DFT results

| Crystal | Case | Theory | Remark | Result |
|---|---|---|---|---|
| Si-I | Pt(Si), net spin 0 μB at charge +2 and 1 μB at charge +1 | DD-r²SCAN | such barriers missed their lab check, and real ones can be far lower | Marcus capture barrier (electron capture at charge +2) 2.06 eV; classical capture barrier from the configuration-coordinate curves (hole capture at charge +1) 0.01 eV; Marcus capture barrier (hole capture at charge +1) 0.01 eV |
| originally adsorbate-free amorphous InGaZnO4 following oxygen-to-fluorine exchange (6.0 O removed per nm², 2 F added per O removed) | removal of one surface atom as InF3(g), 1.16 nm² cell | HSE06//r²SCAN+rVV10 | not checked against measurements; an upper bound; one patch of a glass that a learned potential made | removal energy (at the easiest site found, with any ligands taken from the surface) 4.76 eV |
| gas-phase dissociative electron attachment e⁻ + Ru(C6H6)(chd) → Ru(chd)⁻ + C6H6 | chd: 1,3-cyclohexadiene | r²SCAN-D4//ωB97X-D3(BJ) | not checked against measurements | thermochemical threshold energy at 0 K 2.62 eV |
| perovskite CaTiO3 with 6 La for Ca and 6 Al for Ti in 8 formula units | one quasi-random cell, stress-free, space group Amm2, pseudocubic axes a ≤ b ≤ c | DFT (PBEsol) | not checked against measurements | lattice constant a 3.782 Å; lattice constant b 3.798 Å; lattice constant c 3.798 Å; volume per formula unit 54.54 Å³; mean bond angle at the anions that join octahedra 165.4 degrees; largest deviation of a cell angle from 90° 0.1 degrees |